Computed values

GGA-PBEsol predicts that W₃Nb₂ (No. 12) has a mean distance d_avg of the 8 nearest atoms from the Nb site of 2.768 Å. PBE+D3(BJ) gives W₃NbSe₂Te₆ (No. 6) a mean distance d_avg of the 8 nearest atoms from the Nb site of 2.780 Å. GGA-PBE predicts that NbW₃ (No. 10) has a mean distance d_avg of the 8 nearest atoms from the Nb site of 2.782 Å. LDA gives NbMo7 (C2/m) a mean distance d_avg of the 8 nearest atoms from the Nb site of 2.717 Å.